Computed values

Formula  Space group  System  Method  Remark  Electron affinity [eV]
monoclinic Sn2Zn2AsP3  C2, #5  (110) surface plane, terminated by a half layer of Zn, with As beneath, from the bulk band edges  r2SCAN  -  3.84
orthorhombic ScAsS3  Pnma, #62  (103) surface plane, S-terminated, with As, S, 2 S, S, ScS and ScAs beneath, from the bulk band edges  r2SCAN+rVV10  -  4.82
monoclinic C12H10O2PbS2  P21/c, #14  (101) surface plane, H-terminated, with a half layer of H4C2O2, 2 C and H beneath, from the bulk band edges  r2SCAN+rVV10  -  3.70
HfZrO4  P21  (001) surface, ending in O over O and Hf, from the bulk band edges  HSE06  -  2.99
orthorhombic SnAg2TeS2  Cmc21, #36  (010) surface plane, terminated by 2 Ag, with 2 S beneath, from the bulk band edges  HSE06  -  4.78
trigonal Cu2CaF9  P321, #150  (01-11) surface plane, terminated by a half layer of F, with F and 3 F beneath, from the bulk band edges  r2SCAN  The work function lies outside the usual range, so it may be wrong; The electron affinity lies outside the usual range, so it may be wrong  9.06
trigonal Bi2Ge2S5  P-3m1, #164  (0001) surface plane, S-terminated, with Bi beneath, from the bulk band edges  r2SCAN+rVV10  -  5.03
orthorhombic Cd2HgTe2Se  Cmc21, #36  (100) surface plane, Cd-terminated, with Te beneath, from the bulk band edges  r2SCAN+rVV10  -  4.83
orthorhombic GaNaK2P2  Ibam, #72  (011) surface plane, P-terminated, with K beneath, from the bulk band edges  r2SCAN+rVV10  -  2.15
Nb2Pd3S8  Pbam  (010) surface, ending in S over Pd and S, from the bulk band edges  r2SCAN  -  5.07
Ga3AlP4  P-43m  (110) surface, ending in Ga2P2 over GaAlP2, from the bulk band edges  r2SCAN  -  3.80
tetragonal InAgSiSe4  I-4, #82  (001) surface plane, terminated by a half layer of In, with 2 Se beneath, from the bulk band edges  r2SCAN+rVV10  -  4.61